Simulation summary

Task: estimate the r2SCAN+rVV10 on rescaled PBEsol geometries result for the (9 -1 1) facet of cubic titanium nitride (Fm-3m) (unreconstructed stepped surface with (100) terraces, edge termination favoured by PBEsol at midpoint chemical potentials, minimum coordination number 3 (on N), N-enriched by 0.5 atoms per period vs. bulk and terraces) (remark: not checked against measurements).
Answer: surface energy per unit area (chemical potentials midway between the pure elements' limits) 2.1 J/m²

Q: What does a collision-limit estimate on ωB97M-V//PBE0-D3(BJ) give for the gas-phase reaction BBr3(OMe2) → BBr3 + Me2O (remark: not checked against measurements)?
A: The log10 of the upper-bound first-order rate constant (s⁻¹) in the high-pressure limit at 200 °C is 11.8 and the log10 of the upper-bound first-order rate constant (s⁻¹) in the high-pressure limit at 300 °C is 12.9.

Task: estimate the r2SCAN result for an O atom (bonded to 2 Ga and 1 Zn; 3.64 Å from the defect) at interstitial H (charge +1; as a hydroxyl; nearest metals Ga at 2.4 Å, Zn at 2.5 Å, Zn at 2.8 Å, Zn at 2.9 Å and Zn at 2.9 Å) in amorphous In-Ga-Zn oxide (In:Ga:Zn = 1:3:2) (remark: such values missed their lab check; a learned potential made the glass).
Answer: C_Q(¹⁷O) 4.90 MHz and EFG asymmetry parameter η 0.45

Q: What does r2SCAN + spin-orbit coupling give for half-Heusler MgPdSb (F-43m) (remark: not checked against measurements)?
A: The Drude plasma frequency squared, (ħω_p,D)² is 37.0 eV².

Task: estimate the HSE06 (partly with r2SCAN force constants) + T-matrix and Boltzmann transport result for a Be substitutional on In in zincblende indium phosphide (F-43m) (-1 charge state, excluding phonon scattering by free carriers) (remark: the same calculation in r2SCAN missed its lab check on dopants that give free carriers; the defect's scattering is probably a little low).
Answer: critical defect density nc for a 10% loss of lattice thermal conductivity (LTC) at room temperature 6e+18 cm^-3 and critical defect density nc for a 50% loss of lattice thermal conductivity (LTC) at room temperature 8.3e+19 cm^-3

Task: estimate the PBE0-D3(BJ)//ωB97X-D3(BJ) result for gaseous MoH(CO)⁻ (quintet, anion of: carbonylhydridomolybdenum) (remark: a ground state's spin is unsure).
Answer: electronic energy of the S = 1 state relative to the S = 2 state 0.21 eV

Q: What does PBEsol on HSE06 geometries give for a pair made of a P substitutional on C and a missing C atom in 4H-silicon carbide (4H polytype, charge 0, spin 1/2, on the hexagonal site of C and the quasi-cubic site of C, about Cs symmetry, nucleus: Si with 4 C at 1.88 to 1.89 Å, 3.11 Å from the atom with the most spin, mean of 2 alike) (remark: this charge is never the stable one)?
A: The Voronoi atomic spin population ρ is 0.007 electrons.

Q: What does PBEsol (partly with r2SCAN force constants) + T-matrix and Boltzmann transport give for a Si substitutional on Be in wurtzite beryllium oxide (1e20 neutral defects per cm³ at 300 K, in the relaxation time approximation) (remark: the same calculation in r2SCAN missed its lab check; rough, as a distortion around the defect is nearly unstable)?
A: The frequency below which phonons carry 50% of the heat is 10 THz and the phonon mean free path at 50% cumulative thermal conductivity is 29 nm.

Q: What does PBEsol + Landauer transport give for sulfur substituted on the Cu sublattice at the symmetric (101)[010] tilt grain boundary in θ-CuAl2 (1.08 at/nm² of solute) (remark: the same calculation in r2SCAN missed its lab check on pure metals' clean boundaries; a lower structure of the clean boundary exists; may not be converged)?
A: The added area-specific resistance vs. the undoped boundary is 0.107 fΩ m², the resistance–area product (RA) is 0.744 fΩ m², the average probability of electron reflection is 43.0 % and the conductance per area from the Landauer formula is 0.5773 ×10¹⁵ S/m².

Task: estimate the r2SCAN with HSE06 band edges result for a Fe substitutional on Mg in B1 magnesium oxide (remark: less sure for a partly filled d or f shell; an unsure finite-size correction; the carriers may be the host's own; a charge may not be stable; the host's gap may be too narrow; this method missed its lab check).
Answer: ε(3+/2+) − Ev 0.39 eV and Ec − ε(3+/2+) 6.15 eV

Task: estimate the LAK on r2SCAN geometries result for a Ga atom (bonded to 4 O; 3.73 Å from the defect) at interstitial H (charge +1; as a hydroxyl; nearest metals In at 2.6 Å, In at 2.7 Å, Ga at 3.0 Å, Ga at 3.0 Å and Zn at 3.4 Å) in InGaZnO4 (amorphous) (remark: such values missed their lab check; a learned potential made the glass).
Answer: ⁷¹Ga C_Q 20.1 MHz

Q: What does transition-state theory on rev-vdW-DF2//r2SCAN+rVV10 give for the reaction O-H* + O-ZrCl3* → (O)2ZrCl2* + HCl (later ligand exchange; following O-H* + ZrCl4 → O-ZrCl3* + HCl; the grafted Zr is bonded to one O and two OH of the surface) on hydroxylated α-Al2O3(0001), with 15.3 bridging OH per nm² (1.37 nm² cell) (remark: r2SCAN+rVV10 missed its lab check on barriers; other bonds change too; the products lie above the transition state)?
A: The log10[k(100 °C)/s⁻¹] is -5.8, the log10[k(200 °C)/s⁻¹] is -1.8, the log10[k(300 °C)/s⁻¹] is 0.9 and the log10[k(400 °C)/s⁻¹] is 2.7.

Q: What does RPBE//rev-vdW-DF2 give for the dissociation step *CCO → *CO + *C on the (0001) facet of Co (remark: not checked against measurements)?
A: The ΔE_rxn (species adsorbed separately) is 0.20 eV.

Task: estimate the r2SCAN+rVV10 result for the reaction Al-O + H2O → Al-OH + H-O of one molecule with one Al-O bond in amorphous MgAl2O4 (at one 1.84 Å bond picked for a low transition state, with the attacked Al bonded to 5 O, and the leaving O to 2 Al and 1 Mg at angles of 94° and 141° to the bond, with the molecule beside it, before it reacts) (remark: a learned potential made the glass; other bonds change too).
Answer: Bader charge on the attacked Al atom 2.49 e, Bader effective charge of the departing O atom -1.64 e, partial charge (Bader) on the molecule's O -1.36 e and transferred-H Bader charge 0.66 e

Q: What does optB88-vdW//r2SCAN+rVV10 give for the reaction SiMe3(NMe2) → C5H14NSi* + H* (by C-H scission; SiMe3(NMe2) = (dimethylamino)trimethylsilane) on bare TiC(100) (1.21 nm² cell) (remark: not checked against measurements)?
A: The energy change of reaction from isolated reactants to adsorbed products is -0.14 eV.

Task: estimate the r2SCAN+rVV10 result for the etch step (*O)2(*SiH)SiH + HCl(g) → (*O)2SiHCl + *SiH2 (HCl breaking the Si-Si dimer bond; O inserted in two of its back bonds) on mono-H-terminated Si(100)-(2×1) (one H bonded to each dimer atom) (in-plane supercell area: 1.18 nm2).
Answer: interatomic Si-Cl distance in the activated complex (bond made by the reaction) 2.76 Å, interatomic Si-H distance in the activated complex (bond made by the reaction) 1.76 Å, chlorine-hydrogen distance in the transition-state geometry, for the bond that breaks 1.74 Å, Si-Si interatomic distance at the saddle point, a bond the reaction breaks 2.81 Å and lower bound on the imaginary frequency of the first-order saddle point 690 cm⁻¹